Fe (R$\bar{3}$m) by HSE03+SOC → electronic density of states near the Fermi level (within about 0.2 eV) 0.965 states/eV per atom, mean carrier speed at the Fermi energy 3.959 10⁵ m/s
NiCuAl$_2$ (P4/mmm) by LAK → electronic density of states near the Fermi level (within about 0.2 eV) 0.229 states/eV per atom, mean carrier speed at the Fermi energy 9.078 10⁵ m/s
AuAg (Pm$\bar{3}$m) by DFT (PBEsol) → electronic density of states near the Fermi level (within about 0.2 eV) 0.269 states/eV per atom, mean carrier speed at the Fermi energy 13.70 10⁵ m/s, energy per atom referenced to the P21/m structure 42.43 meV/atom
Au$_5$Ag (P$\bar{6}$2m) by DFT (r2SCAN) → electronic density of states near the Fermi level (within about 0.2 eV) 0.279 states/eV per atom